orthorhombic Zn2Cd2S3Se (space group Pmm2, no. 25)
functional: HSE06
volume per atom: 23.4 Å3/atom